First-principles data

orthorhombic Au₃PTe₂S₂ (Pmn2₁) (NM calculation) was studied in r²SCAN, where its energy of formation equals 0.04 eV per atom. Within HSE, monoclinic K₃SbO₄ (P2/c) is found to have a calculated least direct gap of 3.97 eV.